Computed values

dimerized (100) face of Si0.5Ge0.5, each dimer carrying OH on its silicon atom and H on its germanium atom, with the OH groups zigzagging from side to side along the row, surface Ge atom (bonded to O, 2 Si and Ge; 3.0 Å below the adsorbate-free surface's top heavy atom) beside intact adsorbed RuO4, coverage 0.82 per nm²; r2SCAN on r2SCAN+rVV10 geometries (remark: one random arrangement of the alloy; at best metastable, as a reacted form is lower; a bond of the surface opens); Bader effective charge of germanium in the ground state 0.12 e; Bader charge of Ge with the core hole (hole charge included) -0.24 e
Ge (germanium), (S(Ge) + B(Ge)) complex, at the measured lattice, charge +1, atom: Ge with 1 S at 2.43 Å and 3 Ge at 2.45 to 2.47 Å, 2.4 Å from the defect; r²SCAN; ground-state partial charge on germanium from Bader analysis 0.25 e; defect-induced change in the Bader charge on germanium 0.25 e